Simulation summary

With DD-PBE0 on HSE06 geometries, we obtain for Sn on Hf's site next to Sn on Hf's site in monoclinic HfO2 (P21/c) (charge +1, spin 1/2, about C1 symmetry, nucleus: O with 2 Sn at 2.05 to 2.10 Å and 1 Hf at 2.10 Å, 2.7 Å from the atom with the most spin) (remark: the sign means little, as η is near 1) a quadrupole coupling eQVzz/h of ¹⁷O of 3.44 MHz.
With r2SCAN on HSE06 geometries, we obtain for a nearest-neighbor V_{O}–Y_{Zr} pair in baddeleyite (zirconium(IV) oxide) (charge 0, spin 1/2, on the O site with 3 Zr at a mean 2.09 Å, about C1 symmetry, nucleus: O with 3 Zr at 2.11 to 2.30 Å and 1 Y at 2.29 Å, 4.52 Å from the atom with the most spin) a quadrupole coupling eQVzz/h of ¹⁷O of 1.48 MHz and a net spin on the atom (in its Voronoi cell) of 0.045 electrons.